Within optB88-vdW, Ag2Te2O7 (Imma) is found to have an electronic density of states near the Fermi level (within about 0.4 eV) of 0.325 states/eV per atom.